{"compound": "beta-trisilicon tetranitride", "system": "P_Si-V_Si", "method": "DFT (r2SCAN)", "remark": "the host may rearrange around P_Si–v_Si(0); P_Si–v_Si can rearrange into a lower defect; v_Si can rearrange into a lower defect", "binding energy (P_Si⁺¹ + V_Si⁻¹ ⇌ (P_Si–V_Si)⁰, positive = bound) [eV]": 1.54}
{"compound": "m-zirconium oxide", "system": "Ge_Zr-O_i", "method": "PBE0", "binding energy (Ge_Zr⁰ + O_i⁺² ⇌ (Ge_Zr–O_i)⁺², positive = bound) [eV]": 0.56, "binding energy (Ge_Zr⁰ + O_i⁺¹ ⇌ (Ge_Zr–O_i)⁺¹, positive = bound) [eV]": 0.66, "binding energy (Ge_Zr⁰ + O_i⁰ ⇌ (Ge_Zr–O_i)⁰, positive = bound) [eV]": 0.47, "binding energy (Ge_Zr⁰ + O_i⁻² ⇌ (Ge_Zr–O_i)⁻², positive = bound) [eV]": 0.40, "binding energy (Ge_Zr⁻² + O_i⁻² ⇌ (Ge_Zr–O_i)⁻⁴, positive = bound) [eV]": -0.18}
{"compound": "2H-molybdenum(IV) sulfide", "space_group": "P63/mmc, No. 194", "system": "Nb_Mo-V_Mo", "method": "hybrid DFT (HSE06)", "binding energy (Nb_Mo⁻¹ + V_Mo⁰ + h⁺ ⇌ (Nb_Mo–V_Mo)⁰, positive = bound) [eV]": 0.43, "binding energy (Nb_Mo⁻¹ + V_Mo⁰ ⇌ (Nb_Mo–V_Mo)⁻¹, positive = bound) [eV]": 0.31, "binding energy (Nb_Mo⁻¹ + V_Mo⁻¹ ⇌ (Nb_Mo–V_Mo)⁻², positive = bound) [eV]": -0.20}
{"compound": "hexagonal lanthanum(III) oxide", "system": "Al_La-H_i", "method": "PBE0", "binding energy (Al_La⁰ + H_i⁺¹ ⇌ (Al_La–H_i)⁺¹, positive = bound) [eV]": 0.87, "binding energy (Al_La⁰ + H_i⁻¹ ⇌ (Al_La–H_i)⁻¹, positive = bound) [eV]": 0.31}
{"compound": "cubic yttrium(III) oxide", "system": "N_O-V_O", "method": "hybrid DFT (HSE06)", "binding energy (Fermi energy at mid-gap, positive = bound) [eV]": 0.93, "binding energy (Fermi energy at the conduction band edge, positive = bound) [eV]": -0.13, "binding energy (neutral defects, positive = bound) [eV]": 2.20}
{"compound": "zinc blende Si0.5Ge0.5", "space_group": "F-43m, No. 216", "system": "C_Si-V_Si, chemically ordered alloy", "method": "hybrid DFT (HSE06)", "remark": "C_Si–v_Si can rearrange into a lower defect; C_Si(0) can rearrange into a lower defect", "binding energy (C_Si⁰ + V_Si⁺¹ ⇌ (C_Si–V_Si)⁺¹, positive = bound) [eV]": 0.14, "binding energy (C_Si⁰ + V_Si⁻¹ ⇌ (C_Si–V_Si)⁻¹, positive = bound) [eV]": 0.08}
{"compound": "InGaZnO4 (indium gallium zinc oxide)", "space_group": "P2/m, No. 10", "system": "Ga_Zn-V_O, chemically ordered alloy", "method": "DFT (r2SCAN)", "binding energy (Ga_Zn⁺¹ + V_O⁺² ⇌ (Ga_Zn–V_O)⁺³, positive = bound) [eV]": -0.91, "binding energy (Ga_Zn⁺¹ + V_O⁰ ⇌ (Ga_Zn–V_O)⁺¹, positive = bound) [eV]": -0.25}
{"compound": "ordered Hf0.5Zr0.5O2", "space_group": "Pc, No. 7", "system": "Al_Hf-Si_Hf, chemically ordered alloy", "method": "hybrid DFT (HSE06)", "remark": "the host may rearrange around Al_Hf–Si_Hf(+2); the host may rearrange around Al_Hf(+1)", "binding energy (Al_Hf⁺¹ + Si_Hf⁺¹ ⇌ (Al_Hf–Si_Hf)⁺², positive = bound) [eV]": 0.63}
{"compound": "α-aluminium oxide", "system": "C_Al-N_O", "method": "PBE0", "remark": "the host may rearrange around C_Al(-2)", "binding energy (C_Al⁻² + N_O⁻¹ ⇌ (C_Al–N_O)⁻³, positive = bound) [eV]": 0.92}
{"compound": "α-quartz silicon dioxide", "system": "C_Si-N_O", "method": "hybrid DFT (HSE06)", "remark": "C_Si–N_O(+2) has rearranged away from the named sites", "binding energy (C_Si⁺¹ + N_O⁺¹ ⇌ (C_Si–N_O)⁺², positive = bound) [eV]": 1.75}
{"compound": "HfSiO4", "space_group": "I41/amd", "system": "La on Hf's site next to P on Si's site", "method": "PBE0", "binding energy (La_Hf⁰ + P_Si⁺¹ ⇌ (La_Hf–P_Si)⁺¹, positive = bound) [eV]": 0.04, "binding energy (La_Hf⁻¹ + P_Si⁺¹ ⇌ (La_Hf–P_Si)⁰, positive = bound) [eV]": 0.52, "binding energy (La_Hf⁻¹ + P_Si⁻¹ ⇌ (La_Hf–P_Si)⁻², positive = bound) [eV]": 0.12}
{"compound": "zinc-blende CdTe", "space_group": "F-43m", "system": "Ag on Cd's site next to P on Te's site", "method": "hybrid DFT (HSE06)", "binding energy (Ag_Cd⁰ + P_Te⁻¹ ⇌ (Ag_Cd–P_Te)⁻¹, positive = bound) [eV]": 0.13, "binding energy (Ag_Cd⁻¹ + P_Te⁻¹ ⇌ (Ag_Cd–P_Te)⁻², positive = bound) [eV]": -0.54}
{"compound": "monoclinic hafnium dioxide", "system": "Nb_Hf-S_O", "method": "hybrid DFT (HSE06)", "remark": "a level of Nb_Hf–S_O may be missing", "binding energy (Nb_Hf⁺¹ + S_O⁺⁴ ⇌ (Nb_Hf–S_O)⁺⁵, positive = bound) [eV]": -0.62, "binding energy (Nb_Hf⁺¹ + S_O⁺² ⇌ (Nb_Hf–S_O)⁺³, positive = bound) [eV]": -0.28, "binding energy (Nb_Hf⁺¹ + S_O⁰ ⇌ (Nb_Hf–S_O)⁺¹, positive = bound) [eV]": 0.25, "binding energy (Nb_Hf⁰ + S_O⁰ ⇌ (Nb_Hf–S_O)⁰, positive = bound) [eV]": 0.35, "binding energy (Nb_Hf⁻¹ + S_O⁰ ⇌ (Nb_Hf–S_O)⁻¹, positive = bound) [eV]": 0.60}
{"compound": "wurtzite zinc(II) oxide", "space_group": "P63mc, No. 186", "system": "Cl_O-Li_Zn", "method": "hybrid DFT (HSE06)", "remark": "Li_Zn probably holds its hole too weakly here", "binding energy (Cl_O⁺¹ + Li_Zn⁻¹ ⇌ (Cl_O–Li_Zn)⁰, positive = bound) [eV]": 0.91}
{"compound": "hexagonal gallium(III) nitride", "system": "Al_Ga-Si_Ga", "method": "DFT (r2SCAN)", "binding energy (Al_Ga⁰ + Si_Ga⁺¹ ⇌ (Al_Ga–Si_Ga)⁺¹, positive = bound) [eV]": -0.03}
{"compound": "zinc-blende GaAs", "space_group": "F-43m", "system": "Be on Ga's site next to In on Ga's site", "method": "DFT (r2SCAN)", "binding energy (Be_Ga⁻¹ + In_Ga⁰ ⇌ (Be_Ga–In_Ga)⁻¹, positive = bound) [eV]": 0.03}
{"compound": "h-BN", "space_group": "P63/mmc", "system": "Mg on B's site next to N on B's site", "method": "PBE0", "binding energy (Mg_B⁺¹ + N_B⁺¹ ⇌ (Mg_B–N_B)⁺², positive = bound) [eV]": 1.34, "binding energy (Mg_B⁰ + N_B⁺¹ ⇌ (Mg_B–N_B)⁺¹, positive = bound) [eV]": 2.06, "binding energy (Mg_B⁻¹ + N_B⁺¹ ⇌ (Mg_B–N_B)⁰, positive = bound) [eV]": 2.04, "binding energy (Mg_B⁻¹ + N_B⁰ ⇌ (Mg_B–N_B)⁻¹, positive = bound) [eV]": 0.53}
{"compound": "monoclinic gallia", "system": "In_Ga-Mg_Ga", "method": "hybrid DFT (HSE06)", "binding energy (Fermi level at the host's own trapped hole's level, positive = bound) [eV]": 0.11, "binding energy (Fermi energy at mid-gap, positive = bound) [eV]": 0.00, "binding energy (Fermi energy at the conduction band edge, positive = bound) [eV]": 0.00, "binding energy (neutral defects, positive = bound) [eV]": 0.01}
{"compound": "CuAu-type In0.5Ga0.5As", "system": "Be_Ga-Be_Ga, chemically ordered alloy", "method": "hybrid DFT (HSE06)", "remark": "Be_Ga–Be_Ga(-2) can rearrange into a lower defect", "binding energy (Fermi energy at the valence band edge, positive = bound) [eV]": -0.30, "binding energy (Fermi energy at mid-gap, positive = bound) [eV]": -0.30, "binding energy (Fermi energy at the conduction band edge, positive = bound) [eV]": -0.30, "binding energy (neutral defects, positive = bound) [eV]": -0.30}
{"compound": "wurtzite beryllia", "space_group": "P63mc, No. 186", "system": "Li_Be-V_O", "method": "hybrid DFT (HSE06)", "remark": "some electrons of Li_Be–v_O(-4) may be the host's own; Li_Be–v_O(-4) has rearranged away from the named sites; Li_Be–v_O(-4) may not be converged; some electrons of v_O(-4) may be the host's own; v_O(-4) has rearranged away from the named sites; v_O(-4) may not be converged; the host may rearrange around v_O(-4)", "binding energy (Fermi energy at the conduction band edge, positive = bound) [eV]": -2.17}
{"compound": "4H-carborundum", "system": "F_i-F_i", "method": "hybrid DFT (HSE06)", "remark": "the host may rearrange around F_i–F_i(+2)", "binding energy (Fermi energy at the valence band edge, positive = bound) [eV]": 1.38}
{"compound": "wurtzite aluminium nitride", "space_group": "P63mc, No. 186", "system": "Hf_Al-Li_Al", "method": "DFT (r2SCAN)", "binding energy (Hf_Al⁺¹ + Li_Al⁰ ⇌ (Hf_Al–Li_Al)⁺¹, positive = bound) [eV]": 0.39, "binding energy (Hf_Al⁺¹ + Li_Al⁻¹ ⇌ (Hf_Al–Li_Al)⁰, positive = bound) [eV]": 0.80, "binding energy (Hf_Al⁺¹ + Li_Al⁻² ⇌ (Hf_Al–Li_Al)⁻¹, positive = bound) [eV]": 1.36}
{"compound": "Si2N2O", "space_group": "Cmc21", "system": "vacancy of O next to interstitial H", "method": "DFT (r2SCAN)", "remark": "the atom fills the vacancy", "binding energy (V_O⁰ + H_i⁺¹ ⇌ (V_O–H_i)⁺¹, positive = bound) [eV]": 0.90}
{"compound": "c-indium sesquioxide", "system": "Ge_In-Hf_In", "method": "hybrid DFT (HSE06)", "binding energy (Fermi level at the host's own trapped hole's level, positive = bound) [eV]": -0.30, "binding energy (Fermi energy at mid-gap, positive = bound) [eV]": -0.30, "binding energy (Fermi energy at the conduction band edge, positive = bound) [eV]": -0.30, "binding energy (neutral defects, positive = bound) [eV]": -0.30}
{"compound": "diamond-cubic Ge", "space_group": "Fd-3m", "system": "Bi on Ge's site next to a vacancy of Ge", "method": "hybrid DFT (HSE06)", "binding energy (Bi_Ge⁺¹ + V_Ge⁻¹ ⇌ (Bi_Ge–V_Ge)⁰, positive = bound) [eV]": 1.48, "binding energy (Bi_Ge⁺¹ + V_Ge⁻² ⇌ (Bi_Ge–V_Ge)⁻¹, positive = bound) [eV]": 1.62, "binding energy (Bi_Ge⁺¹ + V_Ge⁻³ ⇌ (Bi_Ge–V_Ge)⁻², positive = bound) [eV]": 1.84, "binding energy (Bi_Ge⁺¹ + V_Ge⁻⁴ ⇌ (Bi_Ge–V_Ge)⁻³, positive = bound) [eV]": 1.99}
{"compound": "α-SnO", "space_group": "P4/nmm", "system": "K on Sn's site next to K on Sn's site", "method": "hybrid DFT (HSE06)", "binding energy (K_Sn⁻¹ + K_Sn⁻¹ ⇌ (K_Sn–K_Sn)⁻², positive = bound) [eV]": -0.21}
{"compound": "zircon-type ZrSiO4", "system": "P_Si-V_Si", "method": "hybrid DFT (HSE06)", "remark": "P_Si–v_Si can rearrange into a lower defect; the host may rearrange around v_Si(-1); v_Si can rearrange into a lower defect", "binding energy (P_Si⁺¹ + V_Si⁻¹ ⇌ (P_Si–V_Si)⁰, positive = bound) [eV]": 0.09}
{"compound": "rutile SnO2", "space_group": "P42/mnm", "system": "vacancy of O next to interstitial H", "method": "DFT (r2SCAN)", "remark": "the atom fills the vacancy", "binding energy (V_O⁰ + H_i⁺¹ ⇌ (V_O–H_i)⁺¹, positive = bound) [eV]": 0.61}